Simulation summary

Q: What does PBE0-D3(BJ)/SMD//B3LYP-D4 with no outer waters give for the aqueous conversion of [Ga(C6H19N4)(OH)(H2O)2]³⁺ (octahedral, singlet, ligand bound by 3 amine N, protonated at amine N) to [Ga(C6H18N4)(H2O)2]³⁺ (octahedral, singlet, ligand bound by 4 amine N) (balanced by liquid water; ligand, in any protonation state: triethylenetetramine) (remark: not checked against measurements)?
A: The ΔG° at 25 °C is -0.1 kJ/mol.

Q: What does rev-vdW-DF2 give for an ordered monolayer of the sulfonic acid C8H18O3S (R-SO3H → RSO3* + H*, R = octyl, H* on a surface anion) on unpassivated (110) face of rutile-structured SnO2 (3.11 molecules per nm², 2 per cell) (remark: not checked against measurements; sensitive to the slab's thickness)?
A: The average reaction energy per adsorbate (uncoated surface and gas as reference, negative = favourable) is -3.14 eV and the ΔE_rxn per unit area (vs uncoated surface + gas, negative if exothermic) is -9.7 eV/nm².

Task: estimate the PBEsol on HSE06 geometries result for a N–N defect pair (NO–NO) in sinoite (N2OSi2) (charge +1, spin 1/2, about Cs symmetry, nucleus: N with 3 Si at 1.70 to 1.73 Å, 2.75 Å from the atom with the most spin, mean of 2 alike).
Answer: ¹⁴N Fermi contact hyperfine constant 2.94 MHz, dipolar hyperfine coupling T of ¹⁴N (A∥ = A_iso + 2T) 1.21 MHz, ¹⁴N quadrupole coupling constant e²qQ/h -2.13 MHz and net spin within the atom's Voronoi cell 0.021 electrons

Q: What does ωB97M-V/SMD//B3LYP-D4 give for the aqueous cleavage of the Si-Si bond of Si(OH)3-Si(SiH3)(GeH3)2 (a cluster model of SiGe) by F⁻ (3 further explicit waters, etchant at 1 mol/L, associative path) (remark: this method missed its lab check)?
A: The ΔG_PC relative to isolated reactants (T = 25 °C) is -71.9 kJ/mol.

Task: estimate the DFT (r2SCAN) result for a Ga atom (bonded to 4 O; 3.84 Å from the defect) at an O vacancy holding one H (charge +1; as H on metal; the missing O was bonded to 2 In and 1 Ga; nearest metals Ga at 1.7 Å, In at 2.2 Å, In at 2.3 Å, In at 3.6 Å and In at 3.7 Å) in amorphous In-Ga-O with In:Ga = 1:1 (remark: such values missed their lab check; a learned potential made the glass; the sign means little, as η is near 1).
Answer: ⁷¹Ga C_Q -17.2 MHz and asymmetry parameter of the nuclear quadrupole interaction 0.96

Q: What does r²SCAN+rVV10 give for the reaction Hf-O + HBr → Hf-Br + H-O of one molecule with one Hf-O bond in glassy HfSiO4 (at one 2.01 Å bond picked for a low transition state, with the attacked Hf bonded to 6 O, and the leaving O to 1 Si and 1 Hf at an angle of 103° to the bond, in the product) (remark: a learned potential made the glass; other bonds change too; the molecule falls apart with no barrier; the attacked bond doesn't fully break)?
A: The Bader charge on the attacked Hf atom is 2.60 e, the AIM charge on the departing oxygen atom is -1.46 e, the Bader charge of the molecule-derived Br is -0.66 e and the Bader charge on the transferred H atom is 0.67 e.

Q: What does r²SCAN+rVV10 give for one Ta atom adsorbed on the Ru(0001) slab with an applied equibiaxial tensile strain of 3% (remark: this method missed its lab check on metal adatoms)?
A: The ΔE_ads from the free atom (negative = exothermic) is -8.267 eV.

Task: estimate the r²SCAN+rVV10 result for the band of the scissor of AsH2 bonded to Si (one mode per cell) at the reacting site after the step AsH3(g) → AsH2* + H* (at two bonded surface atoms (bare Si and bare Si)) on otherwise H-passivated (110) surface of Si (1.3 nm² cell) (remark: not checked against measurements; the product may have lower forms).
Answer: out-of-plane IR intensity per cell 0.1 km/mol

Task: estimate the r²SCAN+rVV10 result for monoclinic (P21/c) ZrO2 with Ho on 12.5% of the cation sites and compensating vacancies on 3.12% of the O sites (stress-free, one quasi-random Zr28Ho4O62 cell) (remark: not checked against measurements).
Answer: short lattice constant of the pseudocubic cell 5.177 Å, pseudocubic lattice parameter b_pc, with a_pc ≤ b_pc ≤ c_pc 5.238 Å and largest of the three pseudocubic cell lengths 5.328 Å

Q: What does DFT (r2SCAN) give for an O atom (bonded to 3 Ga; 3.14 Å from the defect) at an O vacancy holding one H (charge +1; as H on metal; the missing O was bonded to 3 Ga; nearest metals Ga at 2.0 Å, Ga at 2.0 Å, Ga at 2.2 Å, Ga at 3.1 Å and Ga at 3.3 Å) in non-crystalline Ga2O3 (remark: not checked against measurements; a learned potential made the glass; without the cell's charged background, about 0.2 eV higher per unit of positive charge; with the core hole its sign may differ)?
A: The O 1s binding energy shift in the initial-state approximation, relative to the O mean in the pristine film is 0.26 eV and the O 1s binding energy shift in the initial-state approximation, relative to the same atom without the defect is 0.12 eV.

Task: estimate the ωB97M-V//ωB97X-D3(BJ) result for the product-side complex on the gas-phase ligand-exchange pathway from TiH2F2 + SiH4 to TiH3F + SiH3F (singlet) (remark: not checked against measurements).
Answer: ΔH_298 with respect to the isolated reactants 64.3 kJ/mol

Q: What does DFT (r2SCAN) give for an O atom (bonded to 1 In and 2 Ga; 2.80 Å from the defect) at interstitial H (charge -1; as H on metal; nearest metals Ga at 1.6 Å, In at 2.3 Å, Ga at 3.0 Å, In at 3.1 Å and Ga at 3.2 Å) in amorphous In-Ga-O with In:Ga = 1:5 (remark: not checked against measurements; a learned potential made the glass; usually not the lowest form at this charge; without the cell's charged background, about 0.2 eV higher per unit of positive charge; with the core hole its sign may differ)?
A: The O 1s binding energy shift in the initial-state approximation, relative to the O mean in the pristine film is 0.17 eV and the O 1s binding energy shift in the initial-state approximation, relative to the same atom without the defect is -0.12 eV.

Task: estimate the r²SCAN molecular dynamics result for one impact of a neutral 25 eV Ar atom on W(110) loaded with 14.2 O per nm², starting from the bare surface (incident along the normal, aimed at a point 0.1 Å from the highest W atom, on a line that passes 1.59 Å from O 1.2 Å above the top and 1.61 Å from O 1.2 Å above the top, slab at 0 K) (remark: one trajectory, not a mean).
Answer: max. Ar depth relative to the highest host atom (positive below, negative above) -1.60 Å, projectile–O distance of closest approach 1.93 Å, projectile–W distance of closest approach 1.66 Å, highest single-atom tungsten recoil energy in the target 5.94 eV and highest single-atom oxygen recoil energy in the target 2.25 eV

Task: estimate the DFT (r2SCAN) result for brittle cleavage along a (111) sheet of Bi solutes occupying Cu lattice sites in Cu in Fm-3m (6.03 Bi per nm² or 1 per 3 primitive cells of the plane, neutral cell, cut between atomic planes 2.06 Å apart) (remark: the guests by themselves already part the crystal).
Answer: energy per unit area to pull the two half-crystals rigidly apart by 2.2 Å 0.913 J/m^2 and ideal work of separation (rigid, fully separated) 1.049 J/m^2

Task: estimate the optB88-vdW//rev-vdW-DF2 result for Al(CH3)3 on the (111) surface of rhodium precovered with 11.9 aluminum atoms per nm² (1.01 nm² cell) (remark: the same calculation in rev-vdW-DF2 missed its lab check on clean surfaces; an adsorbed state may be short-lived; the search may have missed a lower arrangement of the layer; it binds differently on the clean surface).
Answer: shift in adsorption energy vs. the clean surface (positive if weaker) 1.49 eV

Q: What does DFT (PBEsol) give for the band of the skeletal bend at O bonded to C and Hf (mixed with the skeletal bend at Hf bonded to five O; rock of CH3 bonded to C; 2 modes per cell) at the reacting site after the step O-H* + Hf(OEt)4 → O-Hf(OEt)3* + EtOH on SiO2(101) (α-cristobalite, 4.9 single silanols/nm²) (1.6 nm² cell) (remark: not checked against measurements; the product may have lower forms; rough, from few k-points)?
A: The per-cell infrared absorption intensity summed over x and y in the surface plane is 29 km/mol.

Q: What does r²SCAN-D4//ωB97X-D3(BJ) give for the reactant complex of the gas-phase ligand exchange NiCl2 + SiH2I2 → NiClI + SiH2ClI (triplet) (remark: not checked against measurements)?
A: The ΔH_298 with respect to the isolated reactants is -52.5 kJ/mol.

Q: What does optB88-vdW//rev-vdW-DF2 give for the reaction Co(iPr-dad)2* → Co(CH3CH(CH3)NCHCNCH(CH3)CH3)(iPr-dad)* + H* on Co/Si-terminated CoSi(100) precovered with 14.1 Si per nm² (1.56 nm² cell, iPr-dad: 1,4-diisopropyl-1,4-diazabutadiene) (remark: the same calculation in rev-vdW-DF2 missed its lab check on clean surfaces' barriers; the surface itself rearranges)?
A: The activation barrier relative to the adsorbed reactant is 1.05 eV, the saddle-point energy with respect to the gaseous reactant is -0.98 eV and the E_TS(covered) − E_TS(clean), both relative to the gas phase is 0.46 eV.

Task: estimate the HSE06 on r²SCAN geometries result for an O atom (bonded to 4 In at 2.12 to 2.29 Å) in a-In–Ga–Zn–O with cation ratio In:Ga:Zn = 4:1:1 (defect-free, quenched sample 5) (remark: such values missed their lab check; a learned potential made the glass).
Answer: ¹⁷O quadrupolar coupling constant C_Q -1.39 MHz

Q: What does r²SCAN+rVV10//rev-vdW-DF2 give for Al(CH3)2Cl* on Al-terminated θ-CuAl2(001) with 6.8 I* per nm² already present (1.46 nm² cell) (remark: the same calculation in rev-vdW-DF2 missed its lab check on clean surfaces; it binds differently on the clean surface)?
A: The shift in adsorption energy vs. the clean surface (positive if weaker) is 0.79 eV.

Task: estimate the RPBE on r²SCAN geometries result for Ca dissolved in Si2Zr in Cmcm (rich limits set by the pure elements or spontaneous vacancies, ignoring other compounds) (remark: the same calculation in r2SCAN missed its lab check).
Answer: equilibrium activation energy Q for diffusion via Si vacancies in the Zr-rich limit, measured from its lowest-energy site 0.69 eV and activation energy for Si-vacancy-mediated diffusion at equilibrium under Si-rich conditions, referenced to the most stable site 3.77 eV

Task: estimate the HISS result for a silicon vacancy close to the Si(001)/Si2N2O interface (3.5 Å into the Si from interface 1, at a site bonded to 4 Si, Fermi level at the VBM of Si, against Si) (remark: one site in one model; not checked against measurements).
Answer: formation energy, charge state -2 6.95 eV and formation energy, charge state -3 8.94 eV

Task: estimate the LC-ωPBE-D3(BJ)/SMD//B3LYP-D4 result for the aqueous cleavage of the Si-O bond of SiF3-OSiH3 (a cluster model of SiO2) by H3PO4 (2 further explicit waters, etchant at 1 mol/L, associative path) (remark: this method missed its lab check; the change with temperature is unreliable).
Answer: log10(k_Eyring/s⁻¹) per bond at 80 °C with 1 mol/L etchant 4.1 and log10(k_Eyring/s⁻¹) per bond at 160 °C with 1 mol/L etchant 4.0

Q: What does rev-vdW-DF2 give for the reaction Ir(hfac)(CO)2* → Ir(CO)2* + hfac* on Ir(111) precovered with 11.2 Al per nm² (1.61 nm² cell, hfac: hexafluoroacetylacetonate) (remark: the surface itself rearranges; the search may have missed a lower arrangement of the layer; the saddle is mainly another motion than the bond's breaking; further bonds break past the saddle)?
A: The d(Ir–C) at the transition state for the bond being cleaved is 2.35 Å, the magnitude of the TS imaginary frequency with the slab atoms held fixed is 292 1/cm, the q_ads(TS), net Bader charge is -4.21 e and the zero-point energy contribution to the forward activation barrier is -0.04 eV.

Q: What does r²SCAN on HSE06 geometries give for P on Ge's site next to a vacancy of Ge in diamond-cubic Ge in Fd-3m (at the measured lattice, charge -2, spin 1/2, about Cs symmetry, nucleus: P with 3 Ge at 2.38 Å, part of the defect, 3.62 Å from the atom with the most spin) (remark: probably depends on the cell's size; sensitive to the k-mesh)?
A: The net spin within the atom's Voronoi cell is 0.005 electrons.

Task: estimate the hybrid DFT (HSE06) result for Mn substituting for Ti (MnTi) in antiferrodistortive O3SrTi (charge -1, spin 2, about C1 symmetry, nucleus: Mn with 6 O at 1.92 to 2.10 Å, part of the defect and with the most spin) (remark: transition-metal guests' couplings missed their lab check; some of the distortion may be the host's own; the orbital term is left out, and may be large).
Answer: ⁵⁵Mn A-tensor principal component (smallest in magnitude) -68.6 MHz, ⁵⁵Mn principal HFCC A_ii (intermediate in magnitude) -151 MHz, largest-magnitude principal value of the ⁵⁵Mn hyperfine tensor -180 MHz and core-polarization contribution to the ⁵⁵Mn isotropic hyperfine constant -238 MHz

Q: What does ωB97M-V//ωB97X-D3(BJ) give for the gas-phase dissociative ionization e⁻ + Hf(NMe2)3(NEtMe) → Hf(NMe2)2(NEtMe) + NMe2⁺ (rearranged) + 2 e⁻ (remark: not checked against measurements)?
A: The thermodynamic energy threshold E_thr at 0 K is 9.95 eV.

Q: What does PBE0-D3(BJ) on r²SCAN+rVV10 geometries give for one He atom in BSG (Si30B8O72, B:Si = 4:15) (at one cell's bottleneck, in a ring of 8 Si, 2 B and 10 O atoms, centred 2.48 Å from the nearest atom of the undisturbed glass, closest contact He to O 2.55 Å) (remark: not checked against measurements; the glass is a bond-switching model)?
A: The permeation barrier (highest point on the lowest-barrier path through the glass, relative to the free gas) is 0.07 eV and the migration energy E_m (deepest site to the peak of the lowest-barrier path across the glass) is 0.12 eV.

Q: What does r²SCAN+rVV10 give for the reaction Si-O + H2S → Si-SH + H-O of one molecule with one Si-O bond in phosphosilicate glass with one P to eight Si (modelled as Si32P4O74) (at one 1.63 Å bond picked for a low product, with the attacked Si bonded to 4 O, and the leaving O to 2 Si at an angle of 137° to the bond) (remark: not checked against measurements; the glass is a bond-switching model)?
A: The reactant complex energy with respect to the isolated molecule and the empty glass is -0.46 eV.

Task: estimate the rev-vdW-DF2 result for the reaction AlClF* → AlF* + Cl* on Al-terminated NiAl(100) (remark: this method puts whole depositions too far uphill).
Answer: reaction energy E_rxn, non-interacting separate adsorbates -0.45 eV

Q: What does LC-ωPBE-D3(BJ)/SMD//B3LYP-D4 give for the aqueous Al–P oxidation reaction between H2O2 and the Al(OH)2(H2O)–PH2 molecular cluster model of AlP (3 further explicit waters, etchant at 1 mol/L, multistep oxidation) (remark: this method missed its lab check; includes the metal's uptake of water; the metal may hold too few waters)?
A: The G_rel of intermediate 3 (bond intact, new non-H2O ligand on metal, zero at separated reactants, 25 °C) is -42.5 kJ/mol, the Gibbs energy of the fourth transition state relative to the separated reactants (P-O forms, Al-P breaks, O-O breaks and H transfer, 25 °C) is 53.3 kJ/mol and the ΔG_PC relative to isolated reactants (T = 25 °C) is -421.6 kJ/mol.

Task: estimate the hybrid DFT (HSE06) result for a Ge-vacancy complex (GeC–VC) in cubic diamond (C) (charge -1, spin 1/2, about C2h symmetry, nucleus: C with 4 C at 1.53 to 1.55 Å, 2.44 Å from the atom with the most spin, mean of 4 alike).
Answer: A(¹³C) principal value (smallest in magnitude) 5.21 MHz, ¹³C hyperfine principal value A_2 (intermediate in magnitude) 5.30 MHz, ¹³C hyperfine principal value A_zz (largest in magnitude) 10.7 MHz and core spin-polarisation contribution to the ¹³C Fermi contact term -1.70 MHz